First-principles data

PtAu (10-10) (R-3m, rhombohedral), 4.1 Å film by PBEsol → surface energy 1.60 J/m^2
PtPdSi2 (Pmn21), (100) surface, 7.2 Å film by PBE → surface energy 1.38 J/m^2
beta-NiAl (110), 16.2 Å film by PBEsol → surface energy 1.81 J/m^2
NbN (110) (I4_1md, tetragonal), 7.2 Å film by PBEsol (remark: doubtful: it includes the strain energy of another functional's geometry) → surface energy 3.06 J/m^2
ordered Zr0.5Ti0.5N (11-20) (R-3m, rhombohedral), 7.8 Å film by PBE → surface energy 2.50 J/m^2
TaW6 (C2/m), (001) surface, 14.0 Å film by PBE (remark: doubtful: it includes the strain energy of another functional's geometry) → surface energy 3.99 J/m^2
ordered PbS0.75Te0.25 (100) (C2/m, monoclinic), 7.1 Å film by PBE → surface energy 0.53 J/m^2
CuGaSSe (010) (Cc, monoclinic), 7.7 Å film by PBE (remark: doubtful: it includes the strain energy of another functional's geometry) → surface energy 0.33 J/m^2
wurtzite InAs (10-10) (P6_3mc, hexagonal), 18.7 Å film by PBE (remark: doubtful: it includes the strain energy of another functional's geometry) → surface energy 0.39 J/m^2; vs observed: InAs (F-43m): surface energy = 0.43 J/m² (single crystal, (110) face, indentation)
InGaNAs (11-20) (P3m1, trigonal), 3.7 Å film by r2SCAN → surface energy 0.52 J/m^2
CoNiSi2 (001) (P2_1, monoclinic), 8.8 Å film by PBEsol → surface energy 1.55 J/m^2
NbW2Mo2 (010) (Fmmm, orthorhombic), 6.7 Å film by MACE-MPA-0 (machine-learned potential) → surface energy 2.88 J/m^2
RbGeCl3 (P21/m), (100) surface, 10.9 Å film by SCAN (remark: doubtful: it includes the strain energy of another functional's geometry) → surface energy 0.14 J/m^2
TiPdSi2 (Pmn21), (010) surface, 11.4 Å film by PBE+rVV10L (remark: doubtful: it includes the strain energy of another functional's geometry) → surface energy 1.06 J/m^2
AgInTe2 (11-20) (R3m, rhombohedral), 6.9 Å film by PBEsol → surface energy 0.27 J/m^2
zinc-blende GaN (110), 8.0 Å film by BLYP (remark: doubtful: it includes the strain energy of another functional's geometry) → surface energy 1.52 J/m^2
Ta2O5 (010) (Pmmn, orthorhombic), 19.7 Å film by PBE → surface energy 0.60 J/m^2
delta-TiH2 (Fm-3m), (111) surface, 23.0 Å film by SevenNet-l3i5 (machine-learned potential) → surface energy 0.83 J/m^2
theta-TaN (11-20) (P-6m2, hexagonal), 4.4 Å film by PBE → surface energy 3.16 J/m^2
Ta2Nb3CN4 (I4/mmm), (110) surface, 4.4 Å film by PBEsol → surface energy 1.43 J/m^2
TiN (001), 6.4 Å film by PBE → surface energy 1.23 J/m^2
ordered Sc0.5Ga0.5N (10-10) (R-3m, rhombohedral), 5.4 Å film by optB88-vdW (remark: doubtful: it includes the strain energy of another functional's geometry) → surface energy 1.73 J/m^2
AuLiGa (F-43m), (110) surface, 14.9 Å film by PET-MAD-S 1.6 (machine-learned potential) → surface energy 0.63 J/m^2
GaAl2PAs2 (010) (Imm2, orthorhombic), 18.0 Å film by PBE → surface energy 0.74 J/m^2
Ga2Te5 (100) (I4/m, tetragonal), 11.8 Å film by PBEsol → surface energy 0.25 J/m^2
TiTaC2 (R-3m), (10-10) surface, 3.6 Å film by PBEsol → surface energy 3.28 J/m^2
TaW3 (010) (Cmmm, orthorhombic), 9.0 Å film by EAM (force field) → surface energy 2.40 J/m^2
NiAs-type NiBi (11-20), 6.2 Å film by SevenNet-l3i5 (machine-learned potential) → surface energy 0.73 J/m^2
ordered Ga0.4Al0.6As (11-20) (Cm, monoclinic), 8.0 Å film by LDA (remark: doubtful: it includes the strain energy of another functional's geometry) → surface energy 0.89 J/m^2
MgGeP2 (Pna21), (010) surface, 4.1 Å film by PBE+D3(BJ) (remark: doubtful: it includes the strain energy of another functional's geometry) → surface energy 0.81 J/m^2
ordered Ge0.5Si0.5O2 (010) (P2_1/c, monoclinic), 4.4 Å film by MACE-MPA-0 (machine-learned potential) → surface energy 0.88 J/m^2
TiSi (010) (Cmmm, orthorhombic), 8.3 Å film by PBE (remark: doubtful: it includes the strain energy of another functional's geometry) → surface energy 1.13 J/m^2